DFT results

In4GaPAs4 [Imm2], -1.6% uniaxial strain along [010] / r²SCAN / longest In–X distance (X = first-shell neighbor) 2.629 Å / average lateral strain 0.419 %
ZnGaSnSb₃ [Imm2] / PET-OMat-S (machine-learned potential) / mean atomic volume 32 Å3/atom